crystal	space group	experiment	method	remark	formation energy from the elements [eV/atom]
PtMoS₂Te₂	P6̄m2	-	PBE	doubtful: it includes the strain energy of another functional's geometry	0.02
MnCoPdNi	Pmmm	-	MACE-MPA-0 (machine-learned potential)	-	-0.03
CdMg₃Se₂Te₂	Pm	-	PET-OMAD-S (machine-learned potential)	-	-0.85
niobium subcarbide	P3̄m1	Nb2C (phase not stated): formation enthalpy -45.4 kcal/mol (298 K)	PBEsol	-	-0.56
Hf₂Zr₃O₁₀	I4/mmm	-	PBEsol	-	-3.56
PZT 50/50	P4mm	-	LDA	-	-2.76
Ba₃VO₅	I4/mcm	-	PBE	-	-2.66
ScGaN₂	Fd3̄m	-	PET-OMAD-S (machine-learned potential)	-	-1.11
TiGeO₄	P4̄m2	-	rev-vdW-DF2	-	-2.38
Ni₃Cu₃Sn₂	R3̄m	-	LDA	doubtful: it includes the strain energy of another functional's geometry	-0.04
Mo₂SSe₃	P3m1	-	r2SCAN+rVV10	doubtful: it includes the strain energy of another functional's geometry	-0.81
Sc₂Ge₂Te₅	P3̄m1	-	vdW-DF	doubtful: it includes the strain energy of another functional's geometry	-0.72
BiRuAl₂O₆	R3	-	AM05	-	-1.84
TaNbMo₂	Pmmm	-	PBE	-	-0.09
TiNbO₄	Cmmm	-	SevenNet-0 (machine-learned potential)	-	-2.76
indium(III) phosphate	P3₁21	-	vdW-DF-cx	doubtful: it includes the strain energy of another functional's geometry	-1.87